Simulation summary

Compound, Case, Theory, Remark, Reaction energy (from the separated reactants to the product) [eV]
4H-SiC(000-1) with bilayer-height steps and H termination away from the reaction site, "reaction SiHCl(g) → SiHCl* (addition to dangling bonds; the Si atom bridges the two sites) at an atom of a step's edge and the lower terrace's nearest (bare Si and bare C), 2.62 nm² cell", r2SCAN+rVV10, not checked against measurements, -4.93